Computed values

BCl3/Ru(0001); detailed balance with unit sticking on optB88-vdW//rev-vdW-DF2 (remark: the same calculation in rev-vdW-DF2 missed its lab check on binding energies); log10 k_des (s⁻¹) at 200 °C: 0.3; log10 k_des (s⁻¹) at 300 °C: 3.0; log10 k_des (s⁻¹) at 400 °C: 4.9
self-supporting (001)-cut sheet of tetragonal anatase (I41/amd) TiO2 made up of 6 layers of cations, under -2% biaxial strain, clean surfaces; one-shot HSE06 on r2SCAN+rVV10 orbitals and geometries (remark: not checked against measurements); surface energy (mean of both faces, relative to the equally strained crystal): 1.0 J m⁻²
β-Si3N4, Si interstitial (Si_i), charge +1, spin 1/2, about S6 symmetry, nucleus: N with 3 Si at 1.73 to 1.74 Å, 3.25 Å from the atom with the most spin, mean of 6 alike; r2SCAN on HSE06 geometries; quadrupolar coupling constant C_Q for nitrogen-14: -2.31 MHz; net spin within the atom's Voronoi cell: 0.022 electrons
wurtzite GaN with Sc on 25% of the cation sites, (0001) film at -1% biaxial strain, one quasi-random Ga36Sc12N48 cell, single domain; LDA (remark: not checked against measurements); second-order elastic constant C11: 313 GPa; second-order elastic constant C12: 156 GPa; second-order elastic constant C13: 130 GPa; second-order elastic constant C33: 293 GPa; second-order elastic constant C44: 75 GPa
α-cristobalite SiO2(101) with 4.9 single silanols per nm², etch step (*CH2)(*O)2SiF + HF(g) + NH3(g) → (*CH2)(*O)SiF2 + *OH + NH3(g) (HF breaking the Si-O back bond, with NH3 as the proton's relay; CH2 in place of one of the site's O neighbours), 1.63 nm² cell; r2SCAN+rVV10 (remark: not checked against measurements; a better way to the gas may need less); energy required to desorb the volatile reaction product: 0.64 eV
gaseous GeMe(OMe)3⁻, doublet, anion of: trimethoxy(methyl)germane; ωB97X-D3(BJ) (remark: the ion is at best metastable); zero-point vibrational energy: 4.344 eV
a-InGaZnO4 (cooling rate 3 K/ps), O atom (bonded to 2 In and 2 Ga; 3.04 Å from the defect) at interstitial H (charge -1; as H on metal; nearest metals Ga at 1.6 Å, Zn at 1.8 Å, Zn at 2.5 Å, Ga at 2.6 Å and Zn at 2.7 Å); r2SCAN (remark: such values missed their lab check; a learned potential made the glass; usually not the lowest form at this charge; the sign means little, as η is near 1); nuclear quadrupole coupling constant C_Q of ¹⁷O: -4.50 MHz; EFG asymmetry parameter η: 0.94
zinc-blende SiGe [F-43m], vacancy of Si next to interstitial H, an ordered alloy, charge -3, atom: Si with 4 Ge at 2.40 to 2.42 Å, 3.8 Å from the defect; HSE06 ΔSCF on r2SCAN geometries (remark: such values missed their lab check; one k-point can split like atoms by about 0.3 eV; the frozen core may make Si's shifts 10 to 20% too large); Si 2p core-level shift relative to the perfect crystal: -0.94 eV
gas-phase dissociation tBuNH2 → CH3C(CH2)(CH3)NH2 + H, parent molecule: tert-butylamine; CCSD(T)//ωB97X-D3(BJ) (remark: not checked against measurements); bond strength (BDE, 0 K): 4.32 eV
HfBi2 [Pnnm], r2SCAN structure, axes c < a < b; HSE06 (remark: without dispersion, so weakly bound layers or chains may lie too far apart); v_F (Fermi-surface average): 4.50 ×10⁵ m/s
bare (001) surface of C54-TiSi2, surface Ti atom (bonded to 8 Si, and to N of the adsorbate; 0.1 Å below the adsorbate-free surface's top heavy atom) beside adsorbed atomic N, coverage 0.64 × 10¹⁴ cm⁻²; RPBE ΔSCF on r2SCAN+rVV10 geometries (remark: its lab check passed, but had no case like this; the thin slab distorts; the surface is metastable, as it has a lower form); Ti 2p3/2 BE shift from the substrate signal: 0.49 eV
the first intermediate in the aqueous cleavage of the Zr-N bond of Zr(OH)3-NHZr(OH)3 (a cluster model of the oxidised surface of a nitride of Zr) by H2O2 (keeping its O-O bond), 3 further explicit waters, etchant at 1 mol/L, a path on which the metal first binds the new group; at this point: with the bond whole and a new group other than water on the metal; ωB97M-V/SMD//B3LYP-D4; bond order (Wiberg) of the Zr–N linkage to the departing fragment: 0.39; central Zr atomic charge (IAO): 1.70 e; leaving N atom charge (IAO): -0.98 e
gas-phase reaction AlMe2(NH2) → AlMe2 + NH2; ωB97M-V//PBE0-D3(BJ) (remark: not checked against measurements); bond strength as the dissociation enthalpy at T = 298 K: 467.2 kJ/mol; reaction Gibbs energy, Δ_rG, at T = 298 K and p = 1 bar: 419 kJ/mol; reaction Gibbs energy, Δ_rG, at T = 500 K and p = 1 bar: 386 kJ/mol; reaction Gibbs energy, Δ_rG, at T = 700 K and p = 1 bar: 354 kJ/mol
clean a-HfO2, ligand transfer O* + COF2 → O-COF* + F*, which hands F to a top Hf atom (originally bonded to 5 O), 1.19 nm² surface cell; r2SCAN+rVV10 (remark: one patch of a glass that a learned potential made); F-Hf separation at the saddle point (bond formed in the reaction): 3.69 angstrom; C-O separation at the saddle point (bond formed in the reaction): 1.38 angstrom; C-F separation at the saddle point (bond broken in the reaction): 1.46 angstrom; lower bound on the magnitude of the transition-state imaginary frequency: 41 cm⁻¹
Si, Si vacancy (VSi), net spin moment: 1 μB for charge -1, 0 μB for charge -2; HISS (remark: the spin is unsure; other motions may carry the capture; the carrier moves to other atoms on the way, and a lower barrier may exist; one vibration describes it poorly; such barriers missed their lab check, and real ones can be far lower); hole capture barrier from Marcus theory (initial charge state -2): 0.60 eV
amorphous 1:1:4 indium-gallium-zinc oxide, Zn atom (neighbours O at 1.95, 1.97 and 2.01 Å; nearest metal Zn at 3.08 Å; 1.95 Å from the defect) with the most spin in its sphere at an O vacancy (charge +1; the missing O was bonded to 3 Zn; nearest metals Zn at 1.9 Å, Zn at 1.9 Å, Zn at 2.5 Å, Zn at 3.0 Å and Zn at 3.0 Å); HSE06 on r2SCAN geometries (remark: a learned potential made the glass; it may ionize in a larger cell; this form is never the stable one in HSE06); local s spin magnetization inside the PAW sphere: 0.065 electrons; p-projected spin density integrated over the atomic PAW sphere: 0.043 electrons; d-projected spin population within the atomic PAW sphere: 0.004 electrons
amorphous 2:2:1 indium-gallium-zinc oxide, Ga atom (bonded to 4 O; 3.99 Å from the defect) at interstitial H (charge -1; as H on metal; nearest metals In at 1.8 Å, Ga at 2.7 Å, In at 2.9 Å, Ga at 3.3 Å and Ga at 3.7 Å); r2SCAN (remark: not checked against measurements; a learned potential made the glass; usually not the lowest form at this charge; includes a lasting rearrangement of the glass; without the cell's charged background, about 0.2 eV higher per unit of positive charge; with the core hole its sign may differ); initial-state contribution to the Ga 1s binding energy shift from the average over Ga atoms in the defect-free film: 0.17 eV; ΔE_B(Ga 1s, initial state) with respect to the same site in the defect-free cell: -0.04 eV
aqueous cleavage of the Si-N bond of SiF3-N(SiH3)2 (a cluster model of silicon nitride) by HO2⁻ (keeping its O-O bond), plus 3 explicit H2O, etchant conc. 1 M, proceeding associatively; ωB97M-V/C-PCM//B3LYP-D4 (remark: this method missed its lab check); Gibbs free energy of association of the separated reactants into the reactant complex at 25 °C: 24.9 kJ/mol; Gibbs free energy of the first intermediate (adduct) relative to the separated reactants at 25 °C: -64.0 kJ/mol; Gibbs free energy of TS2 (Si–O bond formation) relative to the separated reactants at 25 °C: -35.1 kJ/mol; Gibbs energy ΔG of the 2nd intermediate (addition complex) relative to the infinitely separated reactants at 25 °C: -40.7 kJ/mol; ΔG(TS3, 4 H transfers) vs. separated reactants at 25 °C: 1.2 kJ/mol; Gibbs free energy change for forming the third intermediate (adduct) from the isolated reactants at 25 °C: -59.3 kJ/mol
hexagonal wurtzite AlN with compensating cation and N vacancies at sublattice site fractions of 2.08% and 2.08% respectively, fully relaxed Al47N47 supercell; r2SCAN; stiffened longitudinal acoustic velocity along c: 10.76 km/s
hydroxylated alpha-phase Al2O3 (0001) with 15.3 × 10¹⁴ bridging OH groups per cm², F atom (in F4HMoO; bonded to Mo) of the adsorbed product of the step O-MoF5* + H2O → O-MoF4(OH)* + HF (earlier: MoF6 binds at O-H and loses F as HF), coverage 0.73 × 10¹⁴ cm⁻²; r2SCAN on r2SCAN+rVV10 geometries (remark: the product may have lower forms); ground-state Bader charge of F: -0.63 e
Al3Zr [I4/mmm], Ni on Al's site, the 4d Al site, D023 structure; r2SCAN; point-defect relaxation volume from a 200-site supercell calculation: -4.8 Å³; shortest defect–Al distance: 2.73 angstrom; Bader charge on the Ni point-defect atom: -1.12 e
Rh3LaB2 [P6/mmm], structure optimized with r2SCAN; HSE06; Sharvin conductance per unit area through the (0001) plane: 1.06 ×10¹⁵ S/m²; Sharvin conductance per unit area through the (10-10) plane: 0.404 ×10¹⁵ S/m²; Sharvin conductance per unit area through the (11-20) plane: 0.408 ×10¹⁵ S/m²; Sharvin conductance per unit area through the (10-11) plane: 0.923 ×10¹⁵ S/m²
gas-phase dissociation n-C3F7OCH3⁺ (in loosely held pieces) → CH3OCFCF2CF3 + F⁺, parent molecule: heptafluoropropyl methyl ether; ωB97M-V//ωB97X-D3(BJ) (remark: not checked against measurements); dissociation energy at 0 K: 11.64 eV
Ge(100)-(2×1) with coadsorbed OH and H (one pair per dimer, all OH along one edge of the dimer row), gain peak (mostly the O-H stretch of OH bonded to Ge) in the infrared difference spectrum (after less before, reacting groups only, field normal to the surface, 20 cm-1 line width) of the step O-H* + SiMe3(NMe2) → O-SiMe3* + HNMe2, cell area 1.3 nm²; r2SCAN+rVV10 (remark: not checked against measurements; this method's intensities are noisy on Si and Ge, and weak ones by twofold or more; the product may have lower forms); IR intensity gained per cell (single-line equivalent at equal height): 16 km/mol
Al [Fm-3m], interstitial B paired with Ti substituting for Al, separated by 3.18 Å, 3 host atoms adjacent to both, 6 Al around B, 108-site supercell; r2SCAN (remark: not checked against measurements; the interaction reaches far, so further shells and periodic images may matter); pair binding energy (positive when binding is favorable): -0.191 eV
Mo(CH2CHCHCH2)3(g) + 3 CH3CH(CH3)OH(g) → Mo(s) + 3 CH3C(CH3)O(g) + 6 C2H4(g); rev-vdW-DF2 (remark: this method missed its lab check, putting depositions too far uphill); reaction energy from total electronic energies: 2.41 eV; Gibbs reaction energy at 200 °C, all gases at 1 bar each: -2.43 eV; Gibbs reaction energy at 300 °C, all gases at 1 bar each: -3.34 eV; Gibbs reaction energy at 400 °C, all gases at 1 bar each: -4.23 eV
NiCl2 (10-14), ligand transfer Cl* + HI → I* + HCl, which hands I to a top Ni atom (originally bonded to 5 Cl), 1.44 nm² surface cell; r2SCAN+rVV10; bond length of the newly formed I–Ni bond in the product state: 2.68 angstrom
c-[CCH(O)CH2CH2CCHCHCH]* + O* → c-[C(O)CCHCHCHCCH2CH2]* + OH* on Rh(211); r2SCAN+rVV10//rev-vdW-DF2 (remark: not checked against measurements; the slab's lower magnetic state isn't used); reaction energy with each species adsorbed separately: -0.43 eV
gas-phase dissociation InMe(acac)⁺ → In(acac) + CH3⁺, acac: acetylacetonato; ωB97M-V//ωB97X-D3(BJ) (remark: not checked against measurements); dissociation energy at 0 K: 4.74 eV
gas-phase dissociative ionization e⁻ + AlH2(OMe) → AlH(OMe) + H⁺ + 2 e⁻; B2GP-PLYP-D3(BJ)//ωB97X-D3(BJ) (remark: not checked against measurements); 0 K thermochemical limit for the reaction: 17.08 eV
Cu, substitutional Fe impurity (FeCu); r2SCAN (remark: the same calculation in PBEsol missed its lab check); relaxation volume: 1.3 Å³; rate of change of formation energy with (111) in-plane biaxial tensile strain: -17 meV/%; dE_f/dε (uniaxial stress ∥ [100], tensile ε > 0): -2 meV/%
CHNH2(a) → CNH2(a) + H(a) on the Al-terminated (100) face of RuAl; rev-vdW-DF2; C–H distance in the transition state, breaking bond: 1.92 angstrom; absolute value of the transition-state imaginary frequency, frozen slab: 608 cm⁻¹; q_ads(TS), net Bader charge: -1.81 e; ZPE(TS) − ZPE(reactant state): -0.15 eV